According to DD-PBE0 on HSE06 geometries, the Si_Al-Mg_Al associate in aluminum nitride (charge +1, spin 1/2, about C1 symmetry, nucleus: Al with 4 N at 1.86 to 1.91 Å, 1.9 Å from the atom with the most spin) (remark: the sign means little, as η is near 1) has a quadrupole coupling constant CQ(²⁷Al) of -4.61 MHz.
According to DD-PBE0 on HSE06 geometries, the Mg_Al-Hf_Al associate in α-alumina (charge +1, spin 1/2, about C1 symmetry, nucleus: Al with 6 O at 1.85 to 1.96 Å, 1.94 Å from the atom with the most spin) has a quadrupole coupling constant CQ(²⁷Al) of 4.33 MHz and a local spin population from Voronoi analysis of -0.005 electrons.